Calculated properties

FeAl in Pm-3m
functional: MEAM (force field)
remark: without LO-TO splitting
top zone-centre optical mode: 235 1/cm

Zn2GeSiN4 in Pc, #7
functional: PBEsol
average electron effective mass: 0.26 mₑ

CrBO3 in R-3c
functional: MACE-MPA-0 (machine-learned potential)
wavenumber of the lowest-lying optical phonon at the Brillouin zone centre (negative if imaginary): 251.2 1/cm

GaAlN2 in P3m1, #156, +2% [11-20] uniaxial strain
functional: LDA
E(ε) − E(0): 3.848 meV atom⁻¹
axial stress under uniaxial loading (tensile positive): 5.902 GPa

GeTaNbO6 in P42nm, #102
functional: SCAN
theoretical direct band gap: 1.077 eV

Cu2InAl3 in Fmm2, #42
functional: AM05
DOS within ~0.2 eV of E_F: 0.341 states/eV per atom

Li4Ga4S3Se5 in P3m1, #156
functional: LDA
DOS within ~0.4 eV of E_F: 0.328 states/eV per atom

RbNi3Al8O17 in R3m, #160
functional: PBE+U
volume per atom: 11.3 Å³/atom

GeSi2 in I-4m2, #119, under uniaxial strain of +2% in the [001] direction, other dimensions fixed
functional: PBEsol
theoretical direct band gap: 0.584 eV

InTe, sheet, on the lattice of InSe
functional: PBE0@PBE
E_vac − E_CBM: 2.90 eV

Sn2SiC in R3m, at 2 GPa
functional: LDA
DOS within ~0.2 eV of E_F: 0.374 states/eV per atom
average Fermi velocity: 7.874 10⁵ m/s

CsGeBrCl2 in P4/mmm
functional: PET-OMat-S (machine-learned potential)
remark: without LO-TO splitting
top zone-centre optical mode: 91 1/cm

dinickel germanide (Ni2Ge) in P63/mmc, #194, under 5 GPa pressure
functional: PBEsol
volume per atom: 11.1 Å³/atom

Mg4CuBi2Sb3 in Pm, #6
functional: PET-OMAD-S (machine-learned potential)
Hill shear modulus: 6.50 GPa
Young's modulus (Voigt–Reuss–Hill average): 18.25 GPa

Mn2NiCu in R3m, #160, strained +1.2% in shear between [0001] and [11-20]
functional: r2SCAN
DOS within ~0.2 eV of E_F: 1.188 states/eV per atom
average Fermi velocity: 2.469 10⁵ m/s
E(ε) − E(0): 0.376 meV atom⁻¹
shear stress: 0.933 GPa

monoclinic indium digermanate, under 10 GPa pressure
functional: GW (G0W0 from PBE)
theoretical direct band gap: 3.937 eV
experiment: In2Ge2O7 (C2/m) at ambient pressure: band gap = 4.43 eV

brookite TiO2 in Pbca, -1.5% uniaxial strain along [010]
functional: GFN1-xTB (tight binding)
theoretical direct band gap: 2.139 eV
experiment: unstrained TiO2 (brookite, Pbca): band gap = 3.2 eV (direct)

Nb6BiSb in Pm-3, -0.5% biaxial strain in the (001) plane
functional: PBEsol
mass density: 10.16 g/cm3
⟨d_NN⟩: 2.682 Å
d_min(Bi–first shell): 2.937 Å
largest Bi–ligand distance in the first coordination shell: 2.954 Å
out-of-plane strain ε_⊥ for the (001) orientation: 0.328 %

Hg2Zn5S6Se in R3m
functional: PBE
formation energy from the elements: -0.57 eV atom⁻¹

LaAlSc2O6 in P-3m1, #164
functional: MACE-MPA-0 (machine-learned potential)
remark: without LO-TO splitting
top zone-centre optical mode: 626 1/cm

TaNbN2 in P2/m, at 6 GPa
functional: LDA
largest Nb–ligand distance in the first coordination shell: 2.210 Å
relative volume change: -1.610 %

In3As2Sb in P3m1, #156
functional: r2SCAN
volume per atom: 30.7 Å³/atom

LuScTa2O8 in P2, #3, -0.75% isotropic strain within the (001) plane
functional: PBEsol
largest Sc–ligand distance in the first coordination shell: 2.169 Å
out-of-plane strain ε_⊥ for the (001) orientation: 0.587 %

ScAlSi2O7 in C2, #5, -0.75% isotropic strain within the (100) plane
functional: PBE
average electron effective mass: 1.82 mₑ